First-principles data

r2SCAN predicts that a Ga atom (bonded to 5 O; 3.16 Å from the defect) at interstitial H (charge -1; as H on metal; nearest metals Zn at 1.6 Å, Zn at 1.7 Å, Ga at 3.2 Å, Ga at 3.2 Å and Ga at 3.5 Å) in amorphous Ga-Zn mixed oxide with a molar Ga-to-Zn ratio of 1:1 (remark: not checked against measurements; a learned potential made the glass; usually not the lowest form at this charge; includes a lasting rearrangement of the glass; without the cell's charged background, about 0.2 eV higher per unit of positive charge; with the core hole its sign may differ) has a Ga 1s XPS binding energy shift (initial-state approximation) referenced to the mean of all Ga sites in the defect-free film of 0.02 eV and an initial-state contribution to the Ga 1s binding energy shift, referenced to the same atom with no defect present of 0.01 eV.

r2SCAN predicts that a Ga atom (bonded to 4 O; 3.40 Å from the defect) at interstitial H (charge +1; as a hydroxyl; nearest metals Ga at 2.4 Å, Ga at 2.5 Å, In at 2.5 Å, Ga at 2.7 Å and Ga at 3.3 Å) in amorphous In-Ga mixed oxide with a molar In-to-Ga ratio of 1:5 (remark: not checked against measurements; a learned potential made the glass; without the cell's charged background, about 0.2 eV higher per unit of positive charge; with the core hole its sign may differ) has a Ga 1s XPS binding energy shift (initial-state approximation) referenced to the mean of all Ga sites in the defect-free film of 0.69 eV and an initial-state contribution to the Ga 1s binding energy shift, referenced to the same atom with no defect present of 0.00 eV.

r2SCAN predicts that a Ga atom (neighbours O at 1.81, 1.82, 1.85 and 1.87 Å; nearest metal Ga at 3.14 Å; 2.42 Å from the defect) at interstitial H (charge +1; as a hydroxyl; nearest metals Ga at 2.4 Å, Ga at 2.5 Å, In at 3.0 Å, Ga at 3.2 Å and Ga at 3.3 Å) in amorphous In-Ga oxide (In:Ga = 1:2) (remark: not checked against measurements; a learned potential made the glass; includes a lasting rearrangement of the glass; without the cell's charged background, about 0.2 eV higher per unit of positive charge; with the core hole its sign may differ) has a Ga 1s XPS binding energy shift (initial-state approximation) referenced to the mean of all Ga sites in the defect-free film of 0.10 eV and an initial-state contribution to the Ga 1s binding energy shift, referenced to the same atom with no defect present of 0.14 eV.

r2SCAN predicts that a Ga atom (bonded to 5 O; 3.51 Å from the defect) at an O vacancy holding one H (charge +1; as H on metal; the missing O was bonded to 3 Ga; nearest metals Ga at 1.9 Å, Ga at 2.0 Å, Ga at 2.3 Å, Ga at 3.4 Å and Ga at 3.4 Å) in amorphous Ga-Zn mixed oxide with a molar Ga-to-Zn ratio of 5:1 (remark: not checked against measurements; a learned potential made the glass; without the cell's charged background, about 0.2 eV higher per unit of positive charge; with the core hole its sign may differ) has a Ga 1s XPS binding energy shift (initial-state approximation) referenced to the mean of all Ga sites in the defect-free film of 0.15 eV and an initial-state contribution to the Ga 1s binding energy shift, referenced to the same atom with no defect present of 0.09 eV.